DFT results

LDA run on monoclinic VSTe in P2/m, monoclinic finished: magnetic moment = 0.0 μB/atom
PBEsol+DMFT run on hexagonal GaRu₃Ge₂ in P6̄m2, hexagonal finished: maximum PM-phase persistent d-shell moment = 0.369 Bohr magnetons, instantaneous d-shell moment (maximum over sites) = 1.528 Bohr magnetons, quasiparticle mass enhancement = 1.411
r²SCAN run on tetragonal Ni₃CoGe₂ in P4mm, tetragonal, +0.8% (001) biaxial strain finished: density of states N(E) averaged over approximately EF ± 0.2 eV = 0.654 states/eV per atom, strain-induced change in total energy = 1.147 meV per atom, average in-plane stress (tensile positive) = 1.972 GPa
B3PW91 run on monoclinic C₁₄H₁₀N₂ in P2₁/c, monoclinic, under 2 GPa finished: theoretical minimum direct band gap = 3.717 eV
PET-OMat-S (machine-learned potential) run on hexagonal Ga₂Ni₄ErLa in P6̄m2, hexagonal finished: ΔHf = -0.5 eV per atom
r²SCAN run on orthorhombic Al₆AsS₄ in Cmcm, orthorhombic (remark: without LO-TO splitting) finished: highest phonon wavenumber at q = 0 (without LO–TO splitting) = 433 cm⁻¹
r2SCAN+D3(BJ)-ATM run on C12H30I4N2 in C2/m, at 6 GPa (remark: doubtful) finished: harmonic average of the effective mass of holes over crystal directions = 2.132 m_0
HSE run on monoclinic InRuO₄ in P2₁/c, monoclinic, +3% (001) biaxial strain finished: magnetic moment = 0.5 μB/atom